DFT results

* Al₅MoTi₆ (space group Cmmm): EAM (force field) lowest optical phonon at the zone centre (negative if imaginary) 20.38 cm⁻¹
* lithium aluminum disulfide (space group R3̄m): WC (remark: doubtful: it includes the strain energy of another functional's geometry) formation energy -1.16 eV/atom
* BrH₄InNa₂O₄ (space group P4/nmm), constrained to the Na₂H₄InO₄Cl lattice: DD-RSH-CAM calculated smallest direct gap 6.978 eV
* Sr3Zn2Sn2 (space group Immm), -3% biaxial strain in the (001) plane: BEEF-vdW density of states within about 0.2 eV of the Fermi level 0.678 states/eV per atom, energy relative to the unstrained cell 12.54 meV/atom, mean in-plane stress, positive in tension -1.947 GPa